First-principles data

crystal & symmetry & system & method & remark & result \\
\hline
alpha-NbPd$_{3}$ & - & - & PBEsol & - & near-Fermi-level density of states (DOS, window half-width ≈ 0.2 eV) 0.468 states/eV per atom; ⟨v$_{F}$⟩ 4.573 10⁵ m/s \\
Mg$_{4}$ZrAg & P4/mmm & - & SCAN & - & near-Fermi-level density of states (DOS, window half-width ≈ 0.2 eV) 0.501 states/eV per atom \\
AuZn$_{5}$ & P$\bar{6}$2m & -1.5% equibiaxial strain in (0001) & r2SCAN+rVV10 & - & near-Fermi-level density of states (DOS, window half-width ≈ 0.2 eV) 0.190 states/eV per atom; strain energy per atom 4.602 meV/atom; direction-averaged in-plane stress σ$_{ip}$ (positive for tension) -3.105 GPa \\
TaWMo$_{2}$As$_{4}$ & Amm2 & - & LDA & - & near-Fermi-level density of states (DOS, window half-width ≈ 0.2 eV) 0.402 states/eV per atom \\
RhNi2Al3 & P-3m1 & - & r2SCAN & - & near-Fermi-level density of states (DOS, window half-width ≈ 0.2 eV) 0.540 states/eV per atom; polarization-averaged intraband plasma energy 6.287 eV; Drude ħω_p (ab-plane component) 6.223 eV; c-axis Drude plasma frequency 6.413 eV; ρ × λ (directional average) 8.082 10⁻¹⁶ Ω m²; basal-plane ρλ 8.325 10⁻¹⁶ Ω m² \\
α-Sn & Fd-3m & +0.8% uniaxial strain along [001] & TM & - & near-Fermi-level density of states (DOS, window half-width ≈ 0.2 eV) 0.039 states/eV per atom; strain energy per atom 0.096 meV/atom; longitudinal stress in uniaxial tension (+) or compression (−) 0.195 GPa \\
NiWTe & P3m1 & - & rVV10 & - & near-Fermi-level density of states (DOS, window half-width ≈ 0.2 eV) 0.922 states/eV per atom; ⟨v$_{F}$⟩ 2.579 10⁵ m/s; modulus of rigidity (Hill average) 23.59 GPa; VRH-averaged elastic modulus E 64.86 GPa; elastic tensor component C$_{11}$ 128.1 GPa; elastic tensor component C$_{12}$ 49.64 GPa \\
ScRuNiZn & Pmmm & - & vdW-DF & - & near-Fermi-level density of states (DOS, window half-width ≈ 0.2 eV) 0.478 states/eV per atom; ⟨v$_{F}$⟩ 4.276 10⁵ m/s \\
AuSnSb & P3m1 & - & r2SCAN & - & near-Fermi-level density of states (DOS, window half-width ≈ 0.2 eV) 0.428 states/eV per atom; ⟨v$_{F}$⟩ 11.48 10⁵ m/s \\
RbWF$_{6}$ & R$\bar{3}$ & - & r2SCAN+SOC & doubtful: the cells may be in different spin or electronic states, so their differences needn't come from the stated change & near-Fermi-level density of states (DOS, window half-width ≈ 0.2 eV) 1.347 states/eV per atom \\
AgIn & P6$_{3}$/mmc & - & PBEsol & - & near-Fermi-level density of states (DOS, window half-width ≈ 0.2 eV) 0.421 states/eV per atom; ⟨v$_{F}$⟩ 10.50 10⁵ m/s; polarization-averaged intraband plasma energy 8.142 eV; Drude ħω_p (ab-plane component) 8.430 eV; c-axis Drude plasma frequency 7.534 eV; ρ × λ (directional average) 8.853 10⁻¹⁶ Ω m² \\
MgIn2 & R32 & - & LDA & doubtful & near-Fermi-level density of states (DOS, window half-width ≈ 0.2 eV) 0.375 states/eV per atom \\